Computed values

[RPBE] Si dangling bond with mixed Ge/O/Si backbonding near the interface of a HfO₂/SiO₂ stack on Si₀.₇₅Ge₀.₂₅(001) pseudomorphic to Si, 0.6 Å into the Si0.75Ge0.25 from interface 1, the upper (001) face of Si0.75Ge0.25 against SiO2, total charge 0, reaction: Si-F + H2O → Si-OH + HF (remark: one path at one site in one model; not checked against measurements): reaction energy (negative = exothermic) = 1.81 eV
[HSE06] non-defect Hf-O bond near the interface of a-In₂O₃ covered by a-HfO₂, 2.0 Å into the amorphous HfO2 from interface 1, total charge 0, reaction: among the atoms of Hf-O + HF, a step that breaks In-O, In-O, In-O, In-O, In-O, Hf-O, Hf-O, Hf-F, Hf-O, Hf-O and Hf-F and forms In-O, In-O, In-O, In-O, Hf-O, Hf-O, Hf-F, Hf-F, Hf-O and Hf-O (remark: one path at one site in one model; may include a change elsewhere in the stack; not checked against measurements): reaction energy (negative = exothermic) = 0.63 eV